PBE+U predicts that Mn3AgO6 (Cc, monoclinic) has a ΔEf of -1.64 eV atom⁻¹.
DFT (r2SCAN) gives Ti2CS2 (I4/mmm) (remark: doubtful: it includes the strain energy of another functional's geometry) a ΔEf of -0.92 eV atom⁻¹.
DFT (PBE) predicts that PtCuAlAs (Pmn21, orthorhombic) has a ΔEf of -0.33 eV atom⁻¹.
DFT (PBEsol) gives ordered PbTe0.5S0.5 (Imma, orthorhombic) a ΔEf of -0.26 eV atom⁻¹.
DFT (PBE) predicts that K2AgInCl6 (Fm-3m, cubic) has a ΔEf of -1.36 eV atom⁻¹.
DFT (PBE) gives NaLaSi4 (Pmmm, orthorhombic) (remark: doubtful: it includes the strain energy of another functional's geometry) a ΔEf of -0.22 eV atom⁻¹.
DFT (PBEsol) predicts that Ti5CoAl10 (P4mm, tetragonal) has a ΔEf of -0.42 eV atom⁻¹.
DFT (LDA) predicts that Cs2AuInI6 (Pmn21, orthorhombic) (remark: doubtful: it includes the strain energy of another functional's geometry) has a ΔEf of -1.06 eV atom⁻¹.
DFT (LDA) predicts that Pd6GeSi2 (P-62m, hexagonal) (remark: doubtful: it includes the strain energy of another functional's geometry) has a ΔEf of -0.68 eV atom⁻¹.
RPBE predicts that HgMnS2 (Cm, monoclinic) (remark: doubtful: it includes the strain energy of another functional's geometry) has a ΔEf of -0.52 eV atom⁻¹.
DFT (PBE) predicts that KBaI3 (R-3) has a ΔEf of -1.81 eV atom⁻¹.
AM05 gives ZrTiNi2 (Pm) (remark: doubtful: it includes the strain energy of another functional's geometry) a ΔEf of -0.40 eV atom⁻¹.
PET-MAD-S 1.6 (machine-learned potential) gives La2Pd3IrSn4 (P4mm) a ΔEf of -0.83 eV atom⁻¹.
DFT (LDA) predicts that MgCd2S3 (I-4m2, tetragonal) has a ΔEf of -0.97 eV atom⁻¹.
DFT (PBE) predicts that Zr2MoN3 (Immm, orthorhombic) (remark: doubtful: it includes the strain energy of another functional's geometry) has a ΔEf of -1.40 eV atom⁻¹.
PBEsol+D3 gives Ga5PSb4 (I-4) a ΔEf of -0.16 eV atom⁻¹.
DFT (PBE) predicts that Fe2W Laves phase (remark: doubtful) has a ΔEf of -0.03 eV atom⁻¹.
DFT (PBE) gives ordered KCl0.8I0.2 (P4/mmm, tetragonal) a ΔEf of -1.77 eV atom⁻¹.
LAK predicts that HfSnO4 (R-3m, rhombohedral) (remark: doubtful: it includes the strain energy of another functional's geometry) has a ΔEf of -2.78 eV atom⁻¹.
DFT (LDA) gives ordered Hf0.75Ti0.25O2 (Amm2, orthorhombic) (remark: doubtful: it includes the strain energy of another functional's geometry) a ΔEf of -3.74 eV atom⁻¹.
MACE-MPA-0 (machine-learned potential) gives HgMg4S3Se2 (R3m) a ΔEf of -1.11 eV atom⁻¹.
PET-MAD-S 1.6 (machine-learned potential) gives TiMoSi2 (Pmmm, orthorhombic) a ΔEf of -0.31 eV atom⁻¹.
PET-OMat-S (machine-learned potential) predicts that TaNbS2Se2 (P-6m2, hexagonal) (remark: doubtful: it includes the strain energy of another functional's geometry) has a ΔEf of -0.89 eV atom⁻¹.
DFT (PBEsol) gives Ba3In2O6 (I4/mmm, tetragonal) a ΔEf of -2.20 eV atom⁻¹.
PET-OMAD-S (machine-learned potential) predicts that Si3C (P21/m, monoclinic) has a ΔEf of 0.60 eV atom⁻¹.
DFT (PBEsol) gives Mo2Co (Fm-3m, cubic) a ΔEf of 0.68 eV atom⁻¹.
PET-MAD-S 1.6 (machine-learned potential) predicts that ordered HgS0.8Se0.2 (I-4m2, tetragonal) has a ΔEf of -0.23 eV atom⁻¹.
PET-OMat-S (machine-learned potential) gives dicobalt silicide (Co2Si) (Fm-3m, cubic) a ΔEf of -0.22 eV atom⁻¹. In the lab, Co2Si (Co2Si type, orthorhombic, Pnma) shows a formation enthalpy of -27.6 kcal/mol.
DFT (LDA) gives Pb2CoZnSe4 (P4/mmm, tetragonal) (remark: doubtful: it includes the strain energy of another functional's geometry) a ΔEf of -0.02 eV atom⁻¹.
DFT (PBEsol) gives AgPd2AuGe2 (P3m1) a ΔEf of -0.15 eV atom⁻¹.
DFT (r2SCAN) gives SnSi2Ge3 (P3m1, trigonal) (remark: doubtful: it includes the strain energy of another functional's geometry) a ΔEf of 0.11 eV atom⁻¹.
DFT (LDA) gives WMo5N6 (C2/m, monoclinic) (remark: doubtful: it includes the strain energy of another functional's geometry) a ΔEf of -1.05 eV atom⁻¹.